Computed values

| Compound | System | Method | Remark | Ground-state Bader charge of N [e] | Bader charge on core-ionised N, counting the hole's positive charge [e] | Increase in the adsorbate's Bader electron population with the core hole (an overestimate of the charge transfer) |
|---|---|---|---|---|---|---|
| hydroxylated monoclinic ZrO2(001), with 7.5 bridging OH per nm² | N atom (in C6H16HfN2; bonded to 2 C and Hf, and to Zr of the surface) of the adsorbed product of the step O-H* + O-Hf(NEtMe)3* → (O)2Hf(NEtMe)2* + HNEtMe (earlier: Hf(NEtMe)4 binds at O-H and loses NEtMe as HNEtMe), coverage 0.93 per nm² | r²SCAN on r²SCAN+rVV10 geometries | the product may have lower forms | -1.29 | -1.21 | 0.24 |